DFT results

gas-phase dissociative electron attachment e⁻ + (CH2SiCl2)2 → C2H4Cl3Si2 (SMILES Cl[Si]1C[Si](Cl)(Cl)C1) + Cl⁻, parent molecule: 1,1,3,3-tetrachloro-1,3-disilacyclobutane | ωB97M-V//ωB97X-D3(BJ) (remark: not checked against measurements) | minimum energy thermochemically required for the reaction at 0 K 1.23 eV
the gas-phase dissociative ionization e⁻ + n-C3F7I → CF3CFCF2I + F⁺ + 2 e⁻, parent molecule: heptafluoro-1-iodopropane | ωB97M-V//ωB97X-D3(BJ) | minimum energy thermochemically required for the reaction at 0 K 22.35 eV
the gas-phase dissociative ionization e⁻ + SF3Br → SF3 + Br⁺ + 2 e⁻ | r2SCAN-D4//ωB97X-D3(BJ) (remark: not checked against measurements) | minimum energy thermochemically required for the reaction at 0 K 13.65 eV
the gas-phase ion-pair formation e⁻ + PH2(SiMe3) → PH2⁻ + SiMe3⁺ + e⁻ | B2GP-PLYP-D3(BJ)//ωB97X-D3(BJ) (remark: not checked against measurements) | minimum energy thermochemically required for the reaction at 0 K 8.22 eV